First-principles data

DFT-HSE06 predicts that Th2NSbO [P3m1] (on the lattice of Th2NAsO) has a calculated smallest direct gap of 0.879 eV.
DFT-PBEsol predicts that ordered CuGaSe1.5S0.5 [C2] (at 4 GPa) has a volume of 19.7 Å³/atom.
DFT-HSE06 predicts that Fe2CuAl3 [P4/mmm] (remark: doubtful: it includes the strain energy of another functional's geometry) has an energy of formation of 0.01 eV/atom.
DFT-PBEsol gives Ca2AgAl7 [P-4m2] a volume of 20.4 Å³/atom.
DFT-HSE06 predicts that InAl2AsSb2 [P3m1] has a volume of 29.0 Å³/atom.
DFT-r2SCAN predicts that Ni5Al3 [Im-3m] has a lowest optical phonon at the zone centre (negative if imaginary) of -39.14 cm⁻¹.
DFT-PBEsol predicts that MgFe2O3 [C2/m] (remark: not the ground state) has an energy of formation of -1.46 eV/atom.
AM05 predicts that MgBaSi [P4/nmm] has an energy of formation of 0.18 eV/atom.
DFT-PBEsol predicts that BaGeN [R-3m] has an energy of formation of 0.22 eV/atom.
DFT-r2SCAN predicts that Zr4MgSn [I422] (on the lattice of Zr4AlSn) has a resistivity from phonons at 300 K (in the basal plane) of 92.66 μΩ cm, a resistivity from phonons at 300 K (along c) of 54.34 μΩ cm, an electron-phonon coupling constant λ of 0.411 and an electrons' mean free path at 300 K of 2.865 nm.
DFT-r2SCAN predicts that ordered AgAlSe1.5Te0.5 [C2] has an energy of formation of -0.66 eV/atom.
DFT-PBEsol predicts that CsIBr6 [R-3m] (remark: doubtful) has a mean electron mass of 0.30 m_e.
PBEsol+D3(BJ) predicts that Zn3PBrI2 [Pm] (remark: doubtful: it includes the strain energy of another functional's geometry) has an energy of formation of -0.64 eV/atom.
DFT-HSE06 predicts that HfPt2Ga [P63/mmc] (remark: without LO-TO splitting) has a top optical phonon of 226 cm-1.
DFT-PBEsol predicts that Al4AsS3 [I4/mmm] (+1.2% uniaxial strain along [001]) has a volume of 17.1 Å³/atom.
DFT-PBEsol predicts that ordered In0.75Al0.25Bi [P-4m2] (remark: without LO-TO splitting) has a top optical phonon of 269 cm-1.
DFT-r2SCAN predicts that Ag2In2Sb [P-3m1] has a density of 7.734 g/cm³, a mean distance to the nearest neighbour of 2.874 Å, a lattice constant a of 4.560 Å, a lattice constant c of 6.761 Å and a mean distance from the Ag site to its 7 nearest neighbours of 2.916 Å.
MS-PBEl predicts that scandium disilicide [Cmcm] has a density of states within about 0.2 eV of the Fermi level of 0.363 states/eV per atom.
PBEsol on HSE06 bands+SOC gives SrCa2Se3 [P-3m1] an electron mobility at 300 K (mean over directions) of 60.37 cm²/(V s), an electron mobility at 300 K (in the basal plane) of 60.23 cm²/(V s), an electron mobility at 300 K (along c) of 60.66 cm²/(V s), a hole mobility at 300 K (mean over directions) of 34.33 cm²/(V s), a hole mobility at 300 K (in the basal plane) of 32.98 cm²/(V s) and a hole mobility at 300 K (along c) of 37.02 cm²/(V s).
DFT-r2SCAN gives Y2ZrC3 [C2/m] a density of states within about 0.4 eV of the Fermi level of 0.612 states/eV per atom and a highest zone-centre vibration of the computed cell of 561.3 cm⁻¹.
DFT-PBEsol gives AgCd2GaTe4 [Pmn21] a transverse speed of sound in a polycrystal of 1.614 km/s and an elastic Debye temperature of 170.1 K.
PET-MAD-S 1.6 (machine-learned potential) gives WMo8 [I4/mmm] (+3.6% biaxial strain in the (100) plane, other dimensions held) a lowest optical phonon at the zone centre (negative if imaginary) of 92.83 cm⁻¹.
r²SCAN+D3(BJ) predicts that Sb2Se2Te [R-3m] (-1% uniaxial strain along [0001]) has a calculated smallest direct gap of 0.512 eV.
DFT-PBEsol predicts that BeO [P63/m] (at 3 GPa) has a lowest optical phonon at the zone centre (negative if imaginary) of 235.3 cm⁻¹, a mean lattice thermal conductivity at 300 K of 95.59 W/(m K), a lattice thermal conductivity across the c axis at 300 K of 63.31 W/(m K), a lattice thermal conductivity along the c axis at 300 K of 160.2 W/(m K) and a mean lattice thermal conductivity at 300 K with a single isotope of each element of 95.91 W/(m K). When BeO (P63mc) at ambient pressure is measured, the thermal conductivity is 272 W/(m K) (300 K, 99.5% BeO). When BeO (beryllia, P63mc) at ambient pressure is measured, the thermal conductivity is 260 W/(m K) (298 K). When BeO (bromellite, P63mc) at ambient pressure is measured, the thermal conductivity is 370 W/(m K) (in the basal plane).